First-principles data

r²SCAN+D3(BJ) predicts that monoclinic Rb2PdF2IBr (Pm) (remark: doubtful) has a direction-averaged optical dielectric constant of 3.429 and a polarization-averaged long-wavelength refractive index of 1.852.